Calculated properties

According to BEEF-vdW, MoMn3Te8 [R-3m, no. 166] has a magnetic moment per atom of 0.81 μB/atom.
According to SevenNet-l3i5 (machine-learned potential), Sc3RuCo2Ga3 [P-62m, no. 189] (remark: without LO-TO splitting) has a highest Γ-point phonon frequency of 281 1/cm.
At the r²SCAN level, Hf3TaBi2As2 [P3m1, no. 156] shows a density of 12.16 g/cm^3, a mean nearest-neighbor separation of 2.712 Å, a unit-cell parameter a of 3.938 Å, a unit-cell edge length c of 13.06 Å and an average of the 3 shortest interatomic distances from the Ta site of 2.575 Å.
According to r²SCAN, V4W4Sn [Imm2, no. 44] (under 2 GPa pressure) has a density of states within about 0.2 eV of the Fermi energy of 0.923 states/eV per atom.
At the r²SCAN level, double perovskite LiLa2NbO6 (+0.5% uniaxial deformation along [001]) shows a mean atomic volume of 12.9 Å³ per atom.
According to GGA-PBEsol, Cr2O [Pbcn, no. 60] has a Debye temperature derived from elastic moduli of 657.9 K.
At the N12 level, La2GaTe [P4/mmm, no. 123] shows a density of states within about 0.2 eV of the Fermi energy of 0.873 states/eV per atom, a mean magnitude of the group velocity on the Fermi surface of 3.077 10⁵ m/s and a total-energy difference E − E_Cmcm of 126.5 meV per atom.
At the optB88-vdW level, LaAgIn5 [P4/mmm, no. 123] shows a formation enthalpy of -0.27 eV atom⁻¹.
According to r²SCAN-L, HfPtS4 [I41md, no. 109] (remark: doubtful: it includes the strain energy of another functional's geometry) has a formation enthalpy of -0.82 eV atom⁻¹.
At the r²SCAN level, CaHfSe3 [Amm2, no. 38] shows a mean atomic volume of 28.5 Å³ per atom.
At the TPSSh level, Rb2Sn2AsBi [P3m1, no. 156] (lattice fixed to that of Rb2Sn2SbBi) (remark: doubtful: the step to a band edge, which was taken from another method's bands, may not hold here) shows a theoretical minimum direct energy gap of 0.555 eV.
According to optPBE-vdW, BaSr3Cd4Bi4S2 [Amm2, no. 38] (under 3 GPa pressure) (remark: doubtful) has a density of states within about 0.4 eV of the Fermi energy of 0.349 states/eV per atom.
According to r²SCAN, Cs2SrTe2 [Ibam, no. 72] has a formation enthalpy of -1.49 eV atom⁻¹.
At the GGA-PBEsol level, Rh5Co [P-3m1, no. 164] shows a K0 of 280 GPa.
According to GGA-PBEsol, V8Ag [I4/mmm, no. 139] has a density of states within about 0.2 eV of the Fermi energy of 1.083 states/eV per atom.
According to PBEsol+D3(BJ), C14H8S6 [P21/c, no. 14] (under 3 GPa pressure) has an orientationally averaged effective hole mass (harmonic average) of 1.834 m_0.